Computed values

Crystal; Space group; Case; Method; Result
SnAuSc(10-10) surface; No. 186; d_slab = 7.8 Å; HSEsol; computed band gap 0.00 eV
CsKAgSb; Ama2; (110) surface, 10.2 Å film; HISS; electron affinity 1.28 eV
Pd6Ge2As(10-10) surface; No. 189; d_slab = 17.8 Å; HSE03; density of states within about 0.2 eV of the Fermi level 0.194 states/eV per atom
Sn8PtPd5; No. 10; -; MACE-MPA-0 (machine-learned potential); bulk modulus 84 GPa